Computed values

formula & space group & case & functional & remark & ionization potential [eV] \\
\hline
Na2UI6 & R-3 & sheet, 1 layer & HSE06+D3(BJ) & - & 7.34 \\
Na$_3$Ba$_3$As$_2$Bi & - & (10-10)-oriented film, ca. 7 Å thick, in the ordered crystal's own setting, outermost Ba sites occupied by Sr & HLE17 & - & 3.02 \\
CuIrS$_2$ & C2/m, #12 & (100) surface plane, 5.8 Å thick film & LDA & doubtful: the cells may differ in a second way, such as a distortion that only some of them made, so their differences needn't come from the stated change & 4.50 \\
ordered Mg$_{0.5}$Hg$_{0.5}$I & R-3m, #166 & (11-20) surface plane, 6.1 Å thick film & optPBE-vdW & - & 6.04 \\
BaLaNO & R3m & (11-20) surface, 11.3 Å film & HISS & - & 2.74 \\
B$_4$NP$_2$As & Cm, #8 & (010) surface plane, 6.1 Å thick film & TM & - & 5.66 \\
SnGe$_3$S$_2$Se$_2$ & R3m, #160 & (11-20) surface plane, 7.8 Å thick film & PBEsol & - & 4.79 \\
Fe$_2$Ga$_2$S$_5$ & P-3m1, #164 & isolated sheet, 1 layer thick & r2SCAN+rVV10 & not the ground state & 4.34 \\